DFT results

At the HSE06 level, UPt2In in I4/mmm, no. 139 (under biaxial strain of +1% in the (001) plane) shows a net magnetization of 0.00 μ_B/atom.
According to r2SCAN, Ta2Mo5 in R-3m, no. 166 (under biaxial strain of -2% in the (10-10) plane) has a calculated electronic band gap of 0.00 eV.
At the SevenNet-l3i5 (machine-learned potential) level, Na2HgSnSe4 in I-42m, no. 121 shows a V/N of 26.6 Å³/atom.
At the optPBE-vdW level, BeCd6Se7 in R3 shows a calculated electronic band gap of 0.72 eV.
At the r2SCAN level, MgHg4Se2Te3 in I-4m2, no. 119 shows an elastic modulus C44 of 17.75 GPa, a ν (Hill average) of 0.362, a longitudinal acoustic velocity (polycrystalline average) of 2.947 km s⁻¹, a polycrystalline shear wave velocity of 1.371 km s⁻¹ and a Debye temperature from elastic constants of 143.6 K.
At the BEEF-vdW level, SrV2Al9 in P6/mmm, no. 191 shows a V/N of 17.4 Å³/atom.
According to BLYP, CaHfN2 in Pmmn has a V/N of 16.4 Å³/atom.
According to HSE06, aluminum vanadate in I4_1/amd, no. 141 (lattice parameters set to ScVO4 values) has a calculated minimum direct energy gap of 4.192 eV and a median ħω of optical transitions of 7.958 eV.
According to HSE06, VGe in P2_13, no. 198 has a heat of formation of -0.31 eV/atom.
According to PET-OMat-S (machine-learned potential), TiCo5As in P4/mmm, no. 123 has a polycrystalline shear modulus in the Voigt-Reuss-Hill approximation of 53.36 GPa, a Hill-averaged Young's modulus of 144.1 GPa, an elastic modulus C11 of 211.4 GPa, an elastic modulus C12 of 121.7 GPa, an elastic modulus C13 of 150.3 GPa and an elastic modulus C33 of 179.0 GPa.
According to HSE12s, Sr2RuAlSe6 in Fm-3m has a maximum spin magnetic moment on a single atom of 1.056 μB.
At the PBEsol level, Be3ZnS2Te2 in P3m1 shows an elastic modulus C13 of 33.24 GPa, an elastic modulus C33 of 160.1 GPa, an elastic modulus C44 of 32.64 GPa, a ν (Hill average) of 0.258, a longitudinal acoustic velocity (polycrystalline average) of 5.227 km s⁻¹ and a polycrystalline shear wave velocity of 2.984 km s⁻¹.
At the HSE06 level, Sc4GeTe3 in Pm-3m shows a calculated electronic band gap of 0.00 eV.
According to HSE06, ZnSnAsP in I2_12_12_1, no. 24 (under uniaxial strain of +1.2% in the [100] direction) has a V/N of 24.1 Å³/atom.
At the PBEsol level, TiFeO3 in Pm-3m, no. 221 (remark: doubtful) shows a net magnetization of 0.21 μ_B/atom.
According to r2SCAN, MnFe11Ir4 in Pm-3m (-0.8% biaxial strain in the (001) plane) has a calculated electronic band gap of 0.00 eV.
At the PBEsol+D3 level, SiP2O6F2 in P-3, no. 147 shows a calculated minimum direct energy gap of 6.758 eV.
According to Hartree-Fock, La2NiZnO6 in C2/m has a calculated minimum direct energy gap of 11.53 eV.
At the SCAN+rVV10 level, Cs5AuO2Te in P4/mmm, no. 123 (under uniaxial strain of +0.75% in the [001] direction) shows a lowest photon energy hν with α ≥ 10 μm⁻¹ of 2.637 eV, a reflectance at 589 nm of 13.34 %, a refractive index at 589 nm of 2.151, a 589 nm extinction coefficient of 0.014, a refractive index at 193 nm of 1.423 and a 193 nm extinction coefficient of 0.996.
At the PET-OMAD-S (machine-learned potential) level, AgZn5 in P4/mmm, no. 123 shows a Debye temperature from elastic constants of 197.3 K.
At the EV93 level, Ti10Mn8FeRu in I4/mmm shows a net magnetization of 0.26 μ_B/atom.
At the LDA level, Mg2Pt9Ni in P4/mmm, no. 123 shows a DOS near E_F (about ±0.4 eV) of 0.988 states/eV per atom.
At the PBEsol level, SrNiCuSi in P6_3mc, no. 186 (under uniaxial strain of -0.8% in the [11-20] direction) shows a DOS near E_F (about ±0.2 eV) of 0.441 states/eV per atom, a strain energy of 0.503 meV atom⁻¹ and a tension-positive uniaxial stress of -1.230 GPa.
At the PBEsol+SOC level, FeTi2Si2 in P4/mbm, no. 127 shows a net magnetization of 0.17 μ_B/atom.
At the EAM (force field) level, Co3NiCu2 in Amm2 (remark: without LO-TO splitting) shows a maximum zone-center phonon frequency (no LO-TO splitting) of 307 cm⁻¹.
At the r²SCANh level, rocksaline MgMoN2 shows a calculated minimum direct energy gap of 2.342 eV.
According to PET-OMat-S+D3(BJ) (machine-learned potential), Mg5Be2Se3Te4 in R3m has a heat of formation of -0.80 eV/atom.
According to PET-OMat-S (machine-learned potential), CuCo2Ni in I-4m2, no. 119 has a V/N of 11.0 Å³/atom.
At the PBEsol+D3 level, Mg2CdZnTe4 in I-42m shows a heat of formation of -0.49 eV/atom.
At the HSE06 level, Hf2Cu2PbSiAs2 in P-4m2, no. 115 (remark: without LO-TO splitting) shows a maximum zone-center phonon frequency (no LO-TO splitting) of 324 cm⁻¹.
At the r2SCAN level, VRu7 in P-6m2 shows a calculated electronic band gap of 0.00 eV.
At the HSE06 level, Sc2Ag2Cu2InSn in P-4m2, no. 115 (remark: without LO-TO splitting) shows a maximum zone-center phonon frequency (no LO-TO splitting) of 228 cm⁻¹.